With MACE-MPA-0 (machine-learned potential), we obtain for PdIn2 (space group I4/mcm) a lowest zone-centre optic mode frequency (negative when imaginary) of 65.78 1/cm. With PET-OMat-S (machine-learned potential), we obtain for SrPdCuAsSb (space group P4/nmm) a lowest zone-centre optic mode frequency (negative when imaginary) of 40.83 1/cm. Calculations on Y5AuCu4 (space group P4/mmm) with MACE-MPA-0 (machine-learned potential) yield a lowest zone-centre optic mode frequency (negative when imaginary) of 38.88 1/cm. With PBEsol, we obtain for ScBiS3 (space group P21/m) a lowest zone-centre optic mode frequency (negative when imaginary) of 40.29 1/cm.